Calculated properties

Compound	Space group	System	Theory	Result
NaLiScMnSe4	P2/m	-	DFT (LDA)	density of states within about 0.4 eV of the Fermi energy 0.242 states/eV per atom; spin polarisation near the Fermi level 82.20 %; highest spin magnetic moment among all atomic sites 3.673 Bohr magnetons
Pd4Te3Se5	P3m1	-	DFT-HSE06	density of states within about 0.4 eV of the Fermi energy 0.329 states/eV per atom; maximum phonon frequency at Γ (simulation cell) 220.2 1/cm; energy of mixing ΔE_mix (reference states: PdTe2 and PdSe2, both in space group P-3m1) 2.969 meV/atom
Nb5VIn2	I4/mmm	-	DFT-PBEsol	density of states within about 0.4 eV of the Fermi energy 0.663 states/eV per atom; G_VRH 59.37 GPa; isotropic Young's modulus in the Voigt–Reuss–Hill (VRH) scheme 157.8 GPa; maximum phonon frequency at Γ (simulation cell) 249.4 1/cm; energy of mixing ΔE_mix (reference states: Nb3In and V3In, both in space group P4/mmm) 33.88 meV/atom; Hill-averaged Poisson ratio 0.329
AuNiAgIn	F222	-	MS-PBEl	density of states within about 0.4 eV of the Fermi energy 0.508 states/eV per atom
FeRuPt4	Cmmm	-	DFT-HSE06	density of states within about 0.4 eV of the Fermi energy 0.466 states/eV per atom; spin polarisation near the Fermi level 7.75 %; highest spin magnetic moment among all atomic sites 3.751 Bohr magnetons
Y6AsPS4	C2/m	-	DFT (LDA)	density of states within about 0.4 eV of the Fermi energy 0.374 states/eV per atom
YAg2Ga2	Fmmm	-	HSEsol	density of states within about 0.4 eV of the Fermi energy 0.407 states/eV per atom
SrZn2Bi2	C2/m	-	HSE12s	density of states within about 0.4 eV of the Fermi energy 0.054 states/eV per atom
ScTaTiFe3	I4/mmm	-	DFT-r2SCAN	density of states within about 0.4 eV of the Fermi energy 0.473 states/eV per atom; maximum phonon frequency at Γ (simulation cell) 336.2 1/cm; energy of mixing ΔE_mix (reference states: ScTi2Fe3 and ScTa2Fe3, both in space group P4/mmm) -19.75 meV/atom
Ba2Ag6SnPb	Amm2	-	optPBE-vdW	density of states within about 0.4 eV of the Fermi energy 0.478 states/eV per atom
La6Sb3Se2S	C2/m	+3% [010] uniaxial strain	DFT-HSE06	density of states within about 0.4 eV of the Fermi energy 0.363 states/eV per atom; strain energy 11.99 meV/atom; uniaxial tensile stress (negative in compression) 3.855 GPa
antiperovskite Sc3SnC	-	-	DFT-PBEsol	density of states within about 0.4 eV of the Fermi energy 0.455 states/eV per atom; G_VRH 87.40 GPa; isotropic Young's modulus in the Voigt–Reuss–Hill (VRH) scheme 207.0 GPa; C11 241.9 GPa; C12 42.97 GPa; C44 80.17 GPa
MgHfZrIn3	I4/mmm	-	DFT-r2SCAN	density of states within about 0.4 eV of the Fermi energy 0.478 states/eV per atom; maximum phonon frequency at Γ (simulation cell) 230.6 1/cm
Ti2V4CN5	P3m1	-	DFT-HSE06	density of states within about 0.4 eV of the Fermi energy 0.157 states/eV per atom; spin polarisation near the Fermi level -25.39 %; highest spin magnetic moment among all atomic sites 0.755 Bohr magnetons
Mg3La2Cu	Pmm2	-	DFT-PBEsol	density of states within about 0.4 eV of the Fermi energy 0.848 states/eV per atom; maximum phonon frequency at Γ (simulation cell) 268.2 1/cm
SnGeO3	R3m	-	DFT-PBEsol	density of states within about 0.4 eV of the Fermi energy 0.186 states/eV per atom
Ti10CdIn	C2/m	-2% [100] uniaxial strain	r2SCAN+rVV10	density of states within about 0.4 eV of the Fermi energy 1.222 states/eV per atom
Al3Co4Si4	I-43m	at the lattice parameters of Mg3Co4Si4	DFT-r2SCAN	density of states within about 0.4 eV of the Fermi energy 0.363 states/eV per atom
CaAl2Ge2	C2/m	-	DFT-r2SCAN	density of states within about 0.4 eV of the Fermi energy 0.080 states/eV per atom
Ga3N2As	P3m1	-1% biaxial strain in the (10-10) plane	DFT-PBEsol	density of states within about 0.4 eV of the Fermi energy 0.129 states/eV per atom; strain energy 1.588 meV/atom; mean in-plane stress (negative in compression) -2.020 GPa
ordered Al0.5Ga0.5	Cm	-	DFT-r2SCAN	density of states within about 0.4 eV of the Fermi energy 0.192 states/eV per atom; maximum phonon frequency at Γ (simulation cell) 388.3 1/cm
iron mononitride (FeN)	I4/mmm	-	DFT-PBEsol	density of states within about 0.4 eV of the Fermi energy 1.137 states/eV per atom; maximum phonon frequency at Γ (simulation cell) 413.5 1/cm; highest spin magnetic moment among all atomic sites 1.949 Bohr magnetons
B2 rhodium aluminide	-	-	DFT (LDA)	density of states within about 0.4 eV of the Fermi energy 0.336 states/eV per atom
MgY2Al	Immm	-	DFT (LDA)	density of states within about 0.4 eV of the Fermi energy 0.621 states/eV per atom